| Compound | Symmetry | Case | Theory | Remark | Result |
|---|---|---|---|---|---|
| GaPtSi | P4/nmm | (101) surface plane, t_film = 10.1 Å | HSE06 | - | E_vac − EF 4.84 eV |
| orthorhombic perovskite CoNaF₃ | - | (100) surface plane, t_film = 11.2 Å | r2SCAN | not the ground state | E_surf 0.65 J m⁻² |
| TaZrN₃ | Pnma | Ru_{Ta}, 1 out of 8 | PBEsol | doubtful: the moment doesn't fit the electron count, so bands are partly filled on this k-mesh | calculated energy gap between occupied and unoccupied states 0.000 eV |
| Zr₃N₂ | R3̄c | neutral Zrᵢ, 30-site supercell | r2SCAN | - | largest displacement of a host atom 2.254 Å |
| CuIr₄ | I4/m | Au_{Cu}, 1 out of 8 | r2SCAN+SOC | - | average DOS within approximately ±0.4 eV of the Fermi level 0.902 states/eV per atom |
| AlV₅ | C2/m | Ta_{V} (site 2 of 3), 1 out of 20 | r2SCAN+SOC | doubtful: it includes the strain energy of another functional's geometry | substitution energy 0.25 eV |
| V2CoGa | P4/mmm | neutral Ga vacancy, 32-atom cell | HSE06 | - | average DOS within approximately ±0.4 eV of the Fermi level 0.675 states/eV per atom |
| Zn2SiO4 | R-3 | - | AM05+U | - | hole conductivity effective mass (directional harmonic mean) 4.063 m_e |
| NiFeZrSi₂ | I4̄m2 | (100) surface plane, t_film = 3.7 Å | PBEsol | - | E_vac − EF 4.38 eV |
| Rb₂Cs₂OAt₂ | I4/mmm | - | HSE06 | - | calculated energy band gap 2.02 eV |
| Y2NBr3 | C2/m | - | PBEsol | - | hole conductivity effective mass (directional harmonic mean) 2.787 m_e |
| Cu₄Pd₅ | I4/mmm | (101) surface plane, t_film = 6.7 Å | WC | - | average DOS within approximately ±0.2 eV of the Fermi level 0.932 states/eV per atom |
| Mo₂Ta₂C₃ | C2/m | (010) surface plane, t_film = 6.2 Å | r2SCAN | - | E_surf 3.38 J m⁻² |
| FeZn2 | I4/mmm | - | PBEsol | - | net magnetic moment μ 0.77 μB per atom |
| Ca2PdZn4Si3 | P-4m2 | Ga substituting for Zn (site 3 of 3), 1 in 12 | PET-OMat-S (machine-learned potential) | - | substitution energy -0.21 eV |
| InAg₇ | Fm3̄m | Pb_{In}, 1 out of 4 | HSE06 | - | average DOS within approximately ±0.4 eV of the Fermi level 0.208 states/eV per atom |
| Nb₆Ti₂Zr | C2/m | (010) surface plane, t_film = 9.2 Å | r2SCAN+SOC | - | average DOS within approximately ±0.2 eV of the Fermi level 1.359 states/eV per atom |
| BaNi2Ge | R-3m | Ag substituting for Ni, 1 in 16 | HSEsol | - | average DOS within approximately ±0.4 eV of the Fermi level 0.502 states/eV per atom |
| Y₆PSe₃S₂ | C2/m | neutral Nᵢ, 36-site supercell | PBEsol | - | average DOS within approximately ±0.4 eV of the Fermi level 0.324 states/eV per atom |
| K3NiO2 | P42/mnm | neutral K vacancy (12-fold site), 24-atom cell, from the pure elements | PBEsol | - | ΔEf 0.34 eV |
| Sn₄AgAuPd₂ | P3̄m1 | - | PBEsol | - | incompressibility 101 GPa |
| Ru₂YCP | Cmcm | - | optPBE-vdW | - | atomic volume 14.9 A^3/atom |
| Sn₃CuAu₂ | P6₃22 | (112̄0) surface plane, t_film = 11.1 Å | vdW-DF3-opt2 | - | average DOS within approximately ±0.2 eV of the Fermi level 0.509 states/eV per atom |
| perovskite calcium ruthenium trioxide | - | (001) surface plane, t_film = 7.9 Å | r2SCAN | doubtful: the result may have an error that comes from the set-up or the analysis | max. atomic spin moment ms 1.253 μB |